Calculated properties

| Crystal | Space group | Theory | Remark | ΔH_mix relative to Cr2FeAl (Pmmm) and Re2FeAl (Pmmm) [meV atom⁻¹] |
|---|---|---|---|---|
| CrRe3Fe2Al2 | Fmmm | AM05 | doubtful: it includes the strain energy of another functional's geometry | -5.602 |